Simulation summary

Cs2OHF (P2_1/m) was studied in r2SCAN+SOC, where its valence-band spin splitting Δv equals 0.00 meV, its valence-band linear Rashba/Dresselhaus spin-splitting coefficient equals 0.00 eV Å, its spin splitting of the conduction band equals 0.00 meV and its conduction-band spin-splitting coefficient α equals 0.00 eV Å. Within r2SCAN, In3PtY4 (P4/mmm) is found to have a heat of formation of -0.78 eV atom⁻¹.